Calculated properties

With binary-encounter-Bethe (BEB) theory on Hartree-Fock orbitals with an ωB97M-V threshold, we obtain for gaseous Ti(OMe)4(NHMe2) (name: (dimethylamine)tetramethoxotitanium) (remark: not checked against measurements) an electron-impact ionization rate coefficient (Maxwellian electrons, kT = 2 eV) of 5e-16 m³/s, an electron-impact ionization rate coefficient (Maxwellian electrons, kT = 3 eV) of 4.2e-15 m³/s, an electron-impact ionization rate coefficient (Maxwellian electrons, kT = 5 eV) of 3e-14 m³/s and an electron-impact ionization rate coefficient (Maxwellian electrons, kT = 10 eV) of 1.7e-13 m³/s. Calculations on gaseous InH2(PH3) (name: dihydrido(phosphine)indium) with binary-encounter-Bethe (BEB) theory on G0W0 levels//ωB97X-D3(BJ) (remark: not checked against measurements) yield an electron-impact ionization rate coefficient (Maxwellian electrons, kT = 2 eV) of 1.1e-15 m³/s, an electron-impact ionization rate coefficient (Maxwellian electrons, kT = 3 eV) of 5.4e-15 m³/s, an electron-impact ionization rate coefficient (Maxwellian electrons, kT = 5 eV) of 2.4e-14 m³/s and an electron-impact ionization rate coefficient (Maxwellian electrons, kT = 10 eV) of 9.7e-14 m³/s. With binary-encounter-Bethe (BEB) theory on G0W0 levels//ωB97X-D3(BJ), we obtain for gaseous TaClBr2 (name: dibromochlorotantalum) (remark: not checked against measurements; a ground state's spin is unsure) an electron-impact ionization rate coefficient (Maxwellian electrons, kT = 2 eV) of 7.8e-16 m³/s, an electron-impact ionization rate coefficient (Maxwellian electrons, kT = 3 eV) of 5.4e-15 m³/s, an electron-impact ionization rate coefficient (Maxwellian electrons, kT = 5 eV) of 3.1e-14 m³/s and an electron-impact ionization rate coefficient (Maxwellian electrons, kT = 10 eV) of 1.4e-13 m³/s. Calculations on gaseous Ni(EtCp)H (name: (ethylcyclopentadienyl)hydridonickel) with binary-encounter-Bethe (BEB) theory on G0W0 levels//ωB97X-D3(BJ) (remark: not checked against measurements) yield an electron-impact ionization rate coefficient (Maxwellian electrons, kT = 2 eV) of 6.8e-16 m³/s, an electron-impact ionization rate coefficient (Maxwellian electrons, kT = 3 eV) of 4.8e-15 m³/s, an electron-impact ionization rate coefficient (Maxwellian electrons, kT = 5 eV) of 2.8e-14 m³/s and an electron-impact ionization rate coefficient (Maxwellian electrons, kT = 10 eV) of 1.4e-13 m³/s. With binary-encounter-Bethe (BEB) theory on G0W0 levels//ωB97X-D3(BJ), we obtain for gaseous YPhCl2 (name: dichloro(phenyl)yttrium) (remark: not checked against measurements) an electron-impact ionization rate coefficient (Maxwellian electrons, kT = 2 eV) of 7.9e-16 m³/s, an electron-impact ionization rate coefficient (Maxwellian electrons, kT = 3 eV) of 6.3e-15 m³/s, an electron-impact ionization rate coefficient (Maxwellian electrons, kT = 5 eV) of 3.9e-14 m³/s and an electron-impact ionization rate coefficient (Maxwellian electrons, kT = 10 eV) of 1.9e-13 m³/s. Calculations on gaseous HfS (name: hafnium monosulfide) with binary-encounter-Bethe (BEB) theory on G0W0 levels//ωB97X-D3(BJ) (remark: not checked against measurements) yield an electron-impact ionization rate coefficient (Maxwellian electrons, kT = 2 eV) of 1.4e-15 m³/s, an electron-impact ionization rate coefficient (Maxwellian electrons, kT = 3 eV) of 7.3e-15 m³/s, an electron-impact ionization rate coefficient (Maxwellian electrons, kT = 5 eV) of 3.2e-14 m³/s and an electron-impact ionization rate coefficient (Maxwellian electrons, kT = 10 eV) of 1.1e-13 m³/s. With binary-encounter-Bethe (BEB) theory on G0W0 levels//ωB97X-D3(BJ), we obtain for gaseous GeEt2Cl2 (name: dichlorodiethylgermane) (remark: not checked against measurements) an electron-impact ionization rate coefficient (Maxwellian electrons, kT = 2 eV) of 4e-16 m³/s, an electron-impact ionization rate coefficient (Maxwellian electrons, kT = 3 eV) of 3.9e-15 m³/s, an electron-impact ionization rate coefficient (Maxwellian electrons, kT = 5 eV) of 2.8e-14 m³/s and an electron-impact ionization rate coefficient (Maxwellian electrons, kT = 10 eV) of 1.5e-13 m³/s. Calculations on gaseous Si(NEt2)2 (name: bis(diethylamido)silicon) with binary-encounter-Bethe (BEB) theory on G0W0 levels//ωB97X-D3(BJ) (remark: not checked against measurements) yield an electron-impact ionization rate coefficient (Maxwellian electrons, kT = 2 eV) of 1.2e-15 m³/s, an electron-impact ionization rate coefficient (Maxwellian electrons, kT = 3 eV) of 8.2e-15 m³/s, an electron-impact ionization rate coefficient (Maxwellian electrons, kT = 5 eV) of 4.8e-14 m³/s and an electron-impact ionization rate coefficient (Maxwellian electrons, kT = 10 eV) of 2.3e-13 m³/s. With binary-encounter-Bethe (BEB) theory on G0W0 levels//ωB97X-D3(BJ), we obtain for gaseous AlFBr2 (name: dibromofluoroaluminium) (remark: not checked against measurements) an electron-impact ionization rate coefficient (Maxwellian electrons, kT = 2 eV) of 2.3e-16 m³/s, an electron-impact ionization rate coefficient (Maxwellian electrons, kT = 3 eV) of 2.2e-15 m³/s, an electron-impact ionization rate coefficient (Maxwellian electrons, kT = 5 eV) of 1.6e-14 m³/s and an electron-impact ionization rate coefficient (Maxwellian electrons, kT = 10 eV) of 8.3e-14 m³/s. Calculations on gaseous Ir(iPr-amd)(CO) (name: carbonyl(N,N'-diisopropylacetamidinato)iridium) with binary-encounter-Bethe (BEB) theory on G0W0 levels//ωB97X-D3(BJ) (remark: not checked against measurements) yield an electron-impact ionization rate coefficient (Maxwellian electrons, kT = 2 eV) of 2.3e-15 m³/s, an electron-impact ionization rate coefficient (Maxwellian electrons, kT = 3 eV) of 1.3e-14 m³/s, an electron-impact ionization rate coefficient (Maxwellian electrons, kT = 5 eV) of 6.5e-14 m³/s and an electron-impact ionization rate coefficient (Maxwellian electrons, kT = 10 eV) of 2.9e-13 m³/s. Calculations on gaseous Ti(tBu)Cl3 (name: (tert-butyl)trichlorotitanium) with binary-encounter-Bethe (BEB) theory on G0W0 levels//ωB97X-D3(BJ) (remark: not checked against measurements) yield an electron-impact ionization rate coefficient (Maxwellian electrons, kT = 2 eV) of 4.5e-16 m³/s, an electron-impact ionization rate coefficient (Maxwellian electrons, kT = 3 eV) of 4.4e-15 m³/s, an electron-impact ionization rate coefficient (Maxwellian electrons, kT = 5 eV) of 3.2e-14 m³/s and an electron-impact ionization rate coefficient (Maxwellian electrons, kT = 10 eV) of 1.7e-13 m³/s. With binary-encounter-Bethe (BEB) theory on Hartree-Fock orbitals with an ωB97M-V threshold, we obtain for gaseous Cu(NH2)2 (name: diamidocopper) (remark: not checked against measurements; its ionization threshold is unsure) an electron-impact ionization rate coefficient (Maxwellian electrons, kT = 2 eV) of 3e-16 m³/s, an electron-impact ionization rate coefficient (Maxwellian electrons, kT = 3 eV) of 2e-15 m³/s and an electron-impact ionization rate coefficient (Maxwellian electrons, kT = 5 eV) of 1.1e-14 m³/s. Calculations on gaseous Ru(EtCp)(CO)2 (name: dicarbonyl(ethylcyclopentadienyl)ruthenium) with binary-encounter-Bethe (BEB) theory on G0W0 levels//ωB97X-D3(BJ) (remark: not checked against measurements) yield an electron-impact ionization rate coefficient (Maxwellian electrons, kT = 2 eV) of 1.3e-15 m³/s, an electron-impact ionization rate coefficient (Maxwellian electrons, kT = 3 eV) of 8.1e-15 m³/s, an electron-impact ionization rate coefficient (Maxwellian electrons, kT = 5 eV) of 4.5e-14 m³/s and an electron-impact ionization rate coefficient (Maxwellian electrons, kT = 10 eV) of 2.1e-13 m³/s. With binary-encounter-Bethe (BEB) theory on G0W0 levels//ωB97X-D3(BJ), we obtain for gaseous WCl3Br (name: bromotrichlorotungsten) (remark: not checked against measurements) an electron-impact ionization rate coefficient (Maxwellian electrons, kT = 2 eV) of 5.8e-16 m³/s, an electron-impact ionization rate coefficient (Maxwellian electrons, kT = 3 eV) of 4.6e-15 m³/s, an electron-impact ionization rate coefficient (Maxwellian electrons, kT = 5 eV) of 2.9e-14 m³/s and an electron-impact ionization rate coefficient (Maxwellian electrons, kT = 10 eV) of 1.5e-13 m³/s. With binary-encounter-Bethe (BEB) theory on G0W0 levels//ωB97X-D3(BJ), we obtain for gaseous SiF4(py) (name: tetrafluoro(pyridine)silicon) (remark: not checked against measurements) an electron-impact ionization rate coefficient (Maxwellian electrons, kT = 2 eV) of 1.7e-16 m³/s, an electron-impact ionization rate coefficient (Maxwellian electrons, kT = 3 eV) of 1.8e-15 m³/s, an electron-impact ionization rate coefficient (Maxwellian electrons, kT = 5 eV) of 1.5e-14 m³/s and an electron-impact ionization rate coefficient (Maxwellian electrons, kT = 10 eV) of 9.9e-14 m³/s. Calculations on gaseous SiCpMe3 (name: (cyclopentadienyl)trimethylsilane) with binary-encounter-Bethe (BEB) theory on G0W0 levels//ωB97X-D3(BJ) (remark: not checked against measurements) yield an electron-impact ionization rate coefficient (Maxwellian electrons, kT = 2 eV) of 8.2e-16 m³/s, an electron-impact ionization rate coefficient (Maxwellian electrons, kT = 3 eV) of 6e-15 m³/s, an electron-impact ionization rate coefficient (Maxwellian electrons, kT = 5 eV) of 3.7e-14 m³/s and an electron-impact ionization rate coefficient (Maxwellian electrons, kT = 10 eV) of 1.9e-13 m³/s.